* UPS (P4/nmm), neutral P vacancy, 24-atom cell: HSE (remark: doubtful) net spin magnetization integrated over the cell 18.62 Bohr magnetons
* CaCu3S3 (R-3), neutral S interstitial, 28-atom cell: TM electronic density of states near the Fermi level (within about 0.4 eV) 0.558 states/eV per atom
* Sc4CoCu3 (P4/mmm): SevenNet-l3i5 (machine-learned potential) enthalpy of formation -0.33 eV per atom
* TiV5W6 (Immm), (001) facet, 13.0 Å slab: HSE (remark: doubtful: it includes the strain energy of another functional's geometry) E_surf 3.25 J/m2
* Li4Ba2SrCaBi4 (C2/m): HSE mass density 5.792 g/cm^3, average nearest-neighbor distance ⟨dNN⟩ 3.056 Å, lattice constant a 19.13 Å, length of lattice vector b 4.950 Å, c lattice constant 8.571 Å, conventional-cell β 116.6 degrees
* TaFeIrAl (I-4m2), Zn incorporated on the Al sublattice, 1 out of 8: PBEsol+DMFT max. long-lived d moment (PM state) 1.034 Bohr magnetons, largest instantaneous d-shell magnetic moment 1.874 Bohr magnetons
* Sc4SbS3 (P6_3/mmc): OFR2 electronic density of states near the Fermi level (within about 0.4 eV) 0.486 states/eV per atom
* TaWMo4 (Cmmm): PET-OMat-S (machine-learned potential) cell volume per atom 16.2 Å³ per atom
* HfZrPtTe6 (P3m1), neutral Te vacancy (site 2 of 6), 36-atom cell: MS0 (remark: doubtful: the average over energy may be far from the value at the Fermi level itself, and can even change the other way) electronic density of states near the Fermi level (within about 0.4 eV) 0.345 states/eV per atom
* TiNbCAs (P-3m1): r²SCAN cell volume per atom 13.8 Å³ per atom
* LaNi4In6 (I-42m): PET-OMat-S (machine-learned potential) (remark: without LO-TO splitting) ω_max(Γ) 240 cm⁻¹
* NiB (Cmcm), S substituting for B, 1 in 12: HSE electronic density of states near the Fermi level (within about 0.4 eV) 0.244 states/eV per atom
* orthorhombic-I HfO2, (010) facet, 15.0 Å slab: WC calculated minimum direct energy gap 3.942 eV; vs expt.: bulk HfO2 (phase not stated): smallest direct gap = 5.9 eV
* ScGaAlN3 (Cmc2_1), neutral Sc antisite on the Al site, 24 atoms per supercell, pure elements as reference: LAK (remark: doubtful: it includes the strain energy of another functional's geometry) defect formation enthalpy ΔHf 0.20 eV
* Ti2Pd2In (P4/mbm), (100) facet, 3.7 Å slab: r²SCAN electronic density of states near the Fermi level (within about 0.2 eV) 1.342 states/eV per atom
* double perovskite MgLa2RhO6, (010) facet, 11.2 Å slab: PET-OMat-S (machine-learned potential) E_surf 1.19 J/m2
* Ag2MnSbSe4 (Pmn2_1), neutral missing Ag atom, 32-atom simulation cell: r²SCAN mean radial displacement of the defect's first coordination shell (positive outward) -0.182 Å, maximum atomic displacement in the host lattice 0.369 Å
* Hg4STe3 (P-4m2), Ag substituting for Hg (next to 4 Te), 1 in 16: GGA-PBEsol substitutional energy 0.40 eV
* RaCd2Sb2 (P-3m1), (11-20) facet, 12.0 Å slab: HSE average nearest-neighbor distance ⟨dNN⟩ 3.004 Å, height difference between the highest and lowest nuclei in the film 9.991 Å, shortest nearest-neighbor distance 2.829 Å
* AuGaSe2 (P4_2/m): SevenNet-0 (machine-learned potential) enthalpy of formation -0.40 eV per atom
* La5Ni5Cu2 (C2/m), Ca incorporated on the La sublattice (11-fold site), 1 out of 15: r²SCAN substitutional energy 0.52 eV
* orthorhombic YInO3, (100) facet, 5.8 Å slab: vdW-DF-cx calculated minimum direct energy gap 1.890 eV
* PtSiS (Pca21), (100) surface, 8.6 Å film: WC (remark: doubtful: it includes the strain energy of another functional's geometry) E_surf 1.50 J/m2
* WCl3Br (Immm): optB86b-vdW (remark: doubtful: it includes the strain energy of another functional's geometry) enthalpy of formation -1.00 eV per atom